Formula, Symmetry, System, Theory, Remark, Result, observed
Na2ZnBr2I2, P1, -, PBEsol, -, ΘD (elastic) 77.20 K, -
Y2PdZn, P4/mmm, -, PBEsol, -, elastic stiffness c13 57.44 GPa; elastic stiffness c33 113.0 GPa; elastic stiffness c44 35.99 GPa; Hill-averaged Poisson ratio 0.308; isotropic aggregate VP 4.322 km s⁻¹; transverse elastic wave velocity in the polycrystal 2.277 km s⁻¹, -
Al2Ga3N3As2, C2, -3% biaxial strain in the (001) plane, PBEsol, -, average electron effective mass 0.31 mₑ, -
C2N2S2Se, Pnma, +2.4% biaxial strain in the (001) plane, r2SCAN+D3(BJ)-ATM, -, average electron effective mass 0.81 mₑ, -
V4Ni3, P6/mmm, -, LDA, -, density of states within about 0.2 eV of the Fermi energy 1.019 states/eV per atom, -
carbon dioxide, Cmce, -, HISS, -, calculated band gap Eg 9.46 eV, -
TiSi2O6, C2, +1.2% uniaxial strain along [010], HSE06, -, calculated band gap Eg 6.03 eV, -
Li2BeSiTe4, P1, +3% biaxial strain in the (001) plane, HSE06, -, average electron effective mass 0.60 mₑ, -
Zr10CrW, P-1, -, r²SCAN, -, density of states within about 0.4 eV of the Fermi energy 1.272 states/eV per atom, -
ordered Sn0.5Ge0.5Se0.5Te0.5, Pmmm, -, HSE06, doubtful: it includes the strain energy of another functional's geometry, formation energy per atom -0.14 eV atom⁻¹, -
NbSi2C3, P3m1, at 6 GPa, revTPSS, -, density of states within about 0.4 eV of the Fermi energy 0.231 states/eV per atom, -
Co4AgRu5, P4/mmm, -, r²SCAN, doubtful, magnetic moment 0.94 μ_B/atom, -
BeZrIrAl, F-43m, -, HSE06, -, median photon energy of the optical transitions 3.344 eV, -
Ti7Co, Im-3m, -, PET-OMat-S (machine-learned potential), -, isotropic aggregate VP 5.096 km s⁻¹; transverse elastic wave velocity in the polycrystal 1.878 km s⁻¹; ΘD (elastic) 252.0 K, -
Nb3Fe2Au, P4/mmm, -, r²SCAN, -, density of states within about 0.2 eV of the Fermi energy 0.722 states/eV per atom; electron spin polarization in an energy window around EF 2.52 %; largest single-site spin moment (m_max) 1.387 μB, -
Sc4Pd2AgIn, R-3m, -, r²SCAN, -, atomic volume 19.5 Å^3/atom, -
Zn4NiCuGa2, P4/mmm, -, r²SCAN, -, crystal density 7.826 g/cm^3; mean nearest-neighbour distance 2.530 Å; a-axis lattice constant 4.674 Å; c-axis length 5.082 Å; ⟨d⟩ from the Zn site to its 14 NNs 2.827 Å, -
CuHg2GaSe3S, Cm, -, HSE06, -, calculated band gap Eg 0.57 eV, -
TiZrCN, R3m, -, LAK, -, atomic volume 11.5 Å^3/atom, -
Y2MnS4, Fd-3m, +3% uniaxial strain along [001], rSCAN, -, calculated band gap Eg 1.25 eV, -
TiNiCl6, P-31m, -, vdW-DF-cx, -, average electron effective mass 2.75 mₑ, -
Mn3Fe3Co2Ni2, P4mm, -0.75% biaxial strain in the (001) plane, PBEsol, doubtful, calculated band gap Eg 0.00 eV, -
Mn3SeO8, P2, -, PBEsol, not the ground state, magnetic moment 0.75 μ_B/atom, -
Mn2CoSi, F-43m, -, PBEsol, -, formation energy per atom -0.43 eV atom⁻¹, -
Ge3C4, C2/m, -, TPSS, doubtful: it includes the strain energy of another functional's geometry, formation energy per atom 0.52 eV atom⁻¹, -
ordered TiSbTe0.5Se0.5, Imm2, at 1 GPa, PBEsol, -, density of states within about 0.2 eV of the Fermi energy 0.191 states/eV per atom, -
Cd4SnSe5, R-3m, -, MACE-MPA-0 (machine-learned potential), -, lowest zone-centre optic mode frequency (negative when imaginary) 25.13 cm-1, -
NbMoCo10, R-3, -, PBEsol, -, atomic volume 11.1 Å^3/atom, -
copper cadmium tin selenide, Amm2, -, PBEsol, -, density of states within about 0.4 eV of the Fermi energy 0.309 states/eV per atom; ΔE vs. I-42m order 42.34 meV atom⁻¹, -
C14H10Al2Cl4O4, P-1, -, HSE06+D3(BJ), -, calculated band gap Eg 4.19 eV, -
ordered In0.4Ga0.6As, Imm2, -, evGW0@r2SCAN, -, calculated smallest valence-to-conduction band gap at the same k-point 0.887 eV, "In0.4Ga0.6As (alloy, F-43m): band gap = 0.9 eV (polycrystal, direct, n-type, extrapolated to 0 K, optical absorption)"
MgAl2O4 spinel, Fd-3m, +0.75% uniaxial strain along [111], PBEsol, -, calculated band gap Eg 5.15 eV, -